DFT results

Sc-for-Ti substitution at the (100) 180° domain wall of tetragonal PbTiO3, SrTiO3-clamped a and b axes, net charge -1 on the defect, crystal coordinates (0.5, 0.5, 0.5) in the non-polar parent cell, defect density on the wall 1 per 65 Å², wall moving as a whole flat front
functional: HSE06 on r2SCAN+rVV10 geometries
remark: not checked against measurements; may not be converged with the cell's length
barrier to domain-wall motion in the defect-free reference, same wall area: 0.402 eV

wurtzite AlN with Mg replacing Al at the 180° domain wall on (10-10), IDB*-type zigzag wall, +2% biaxial c-plane strain, defect charge -1, wall area per defect 93 Å², migration under a flat-wall constraint
functional: r2SCAN+rVV10
remark: not checked against measurements
barrier to domain-wall motion in the defect-free reference, same wall area: 2.525 eV

Ti in place of Al at the 180° domain wall on (11-20) in wurtzite AlN, the armchair inversion boundary, charge +1, one defect per 107 Å² of wall, wall moving held flat
functional: r2SCAN on r2SCAN+rVV10 geometries
remark: not checked against measurements
barrier to domain-wall motion in the defect-free reference, same wall area: 2.048 eV

N_O at the 180° domain wall on (010) in polar orthorhombic Hf0.5Zr0.5O2 (space group Pca2_1), with tetragonal displacements inverted across the wall and no slip of the polar layers, giving local Pbca order, alternating cation planes normal to c, charge state -1, 3-fold coordinated oxygen site at (0.25, 0.75, 0.25) in reduced coordinates of the nonpolar parent, 53 Å² of wall per defect, wall motion taking oxygen across the cation plane
functional: r2SCAN+rVV10
remark: not checked against measurements
barrier to domain-wall motion in the defect-free reference, same wall area: 0.743 eV

Fe-for-Ti substitution at the (100) 180° domain wall of tetragonal PbTiO3, SrTiO3-clamped a and b axes, net charge -1 on the defect, crystal coordinates (0.5, 0.5, 0.5) in the non-polar parent cell, defect density on the wall 1 per 65 Å², wall moving as a whole flat front
functional: HSE06 on r2SCAN+rVV10 geometries
remark: not checked against measurements; may not be converged with the cell's length
barrier to domain-wall motion in the defect-free reference, same wall area: 0.402 eV

Al_Zr–V_O complex at the 180° (100) domain wall in orthorhombic Pca2_1 ZrO2, same tetragonal distortion in both domains, no polar-layer offset, q = +1, complex at nonpolar parent coordinates (0, 0, 0) and (0.25, -0.25, 0.25), 3-coordinate O site, 51 Å² of DW per complex, DW motion without O leaving its cation tetrahedron
functional: r2SCAN+rVV10
remark: not checked against measurements; depends on the cell's width
barrier to domain-wall motion in the defect-free reference, same wall area: 0.171 eV

a vacancy of Pb at the 180° domain wall on (110) in tetragonal PbTiO3, with a and b clamped to SrTiO3, charge -2, defect at (0, 0, 0) of the non-polar parent's cell, one defect per 91 Å² of wall
functional: LDA on r2SCAN+rVV10 geometries
remark: not checked against measurements; may not be converged with the cell's length
barrier to domain-wall motion in the defect-free reference, same wall area: 0.373 eV

H⁺ bonded to N at the 180° (10-10) domain wall in wurtzite AlN, inversion domain boundary of zigzag IDB* type, charge state +1, wall area per defect 93 Å², wall advancing as a flat plane
functional: r2SCAN on r2SCAN+rVV10 geometries
remark: not checked against measurements
barrier to domain-wall motion in the defect-free reference, same wall area: 3.110 eV